Calculated properties

MGGAC gives the CoRu₄Hf₅(101) surface (P4/mmm, #123) (9.4 Å thick film) a work function of 3.58 eV. r2SCAN gives the Ru₆Nb₂TaTi₃(101̄0) surface (P3̄m1, #164) (11.4 Å thick film) a work function of 3.84 eV. BEEF-vdW gives a (112̄0) surface slab of PtCo₃Rh (≈8-Å-thick layer) a work function of 4.87 eV. HSE06 predicts that a (100) surface slab of In₅Ti₂ (t ≈ 10 Å, outermost In atoms replaced with Cd) (remark: doubtful) has a work function of 3.75 eV. HISS predicts that the (11-20) surface of YPd2ZnGa2 (P-3m1) (8.5 Å film) has a work function of 4.34 eV. PBEsol gives the AlAgZr(110) surface (I4mm, #107) (10.7 Å thick film) a work function of 4.06 eV. r2SCAN gives the IrB(112̄0) surface (P6̄m2, #187) (13.6 Å thick film) a work function of 5.41 eV. r²SCAN+SOC predicts that the Nb₃Ta₄(0001) surface (R3̄m, #166) (6.6 Å thick film) has a work function of 3.81 eV. HSE06 predicts that the Zn₂Ca₃Si₄(001) surface (C2/m, #12) (16.2 Å thick film) has a work function of 4.25 eV. N12 gives the (100) surface of HfPd5Cu2 (I4/mmm) (10.0 Å film) a work function of 4.21 eV. HSE06 gives the WPdP₂(101̄0) surface (P6₃/mmc, #194) (11.8 Å thick film) a work function of 4.80 eV. HSE06 gives the neutral Si vacancy (V_Si) in a sheet of Hf₂SiAsTe₂ (calculated in a cell of 54 atoms) (remark: doubtful) a work function of 4.51 eV. r2SCAN gives the IrRu₂O₆(101̄1) surface (P3̄m1, #164) (11.2 Å thick film) a work function of 6.03 eV. r²SCAN+rVV10 predicts that the FeNi₃(100) surface (P4/nmm, #129) (6.1 Å thick film) has a work function of 4.38 eV. TM gives the (111) surface of L12 AgCu3 (Pm-3m) (6.4 Å film) a work function of 4.81 eV. r2SCAN predicts that the In₂Pd₄LaMg(112̄0) surface (R3̄m, #166) (4.5 Å thick film) has a work function of 3.29 eV. MS-B86bl gives the Heusler CuNi₂Sb(110) surface (6.3 Å thick film) a work function of 4.51 eV. r2SCAN predicts that S-site Br (Br_S) in a sheet of HfSTe (Br doping level: 8.33%) has a work function of 4.68 eV. HISS predicts that the Bi₂PtSe(112̄0) surface (R3̄m, #166) (4.0 Å thick film) has a work function of 4.51 eV. WC gives a (110) film of MgMnRhPt (about 9 Å thick) a work function of 4.17 eV. HSE12 gives the (11-20) surface of Au3In4Bi3 (P3m1) (6.7 Å film) a work function of 4.27 eV. HSE06 predicts that the (100) surface of MnNiCu2 (I4/mmm) (7.0 Å film) has a work function of 3.94 eV. HSE06 gives the Cr₇V(100) surface (I4/mmm, #139) (10.0 Å thick film) a work function of 4.83 eV. HSE06 predicts that a (100) surface slab of Ni₅Rh₄ (t_film ≈ 8 Å, surface ∥ parent {110}_cubic) (remark: doubtful) has a work function of 4.20 eV. PBEsol predicts that the CuKFCl₂(100) surface (I4/mcm, #140) (3.5 Å thick film) has a work function of 6.13 eV. HSE12s gives the Pt₃BaAs(100) surface (Cmcm, #63) (12.7 Å thick film) a work function of 3.59 eV. WC predicts that the (101) surface of La2Cu2Ga (P4/mbm) (3.5 Å film) has a work function of 2.11 eV. MS-B86bl gives the AuRuNb(100) surface (Cmcm, #63) (9.2 Å thick film) a work function of 3.98 eV. vdW-DF-cx gives the (0001) surface of Pd3Ag (P63/mmc) (6.9 Å film) (remark: doubtful) a work function of 5.24 eV. HSE06 gives the Mo₃Ta₅(010) surface (C2/m, #12) (8.0 Å thick film) a work function of 3.79 eV. PBEsol gives the Sn₂Pt₄YCa(112̄0) surface (P6̄m2, #187) (11.3 Å thick film) a work function of 4.04 eV. LDA gives the Y₂SbTe(110) surface (P4/mmm, #123) (9.2 Å thick film) (remark: doubtful) a work function of 3.35 eV.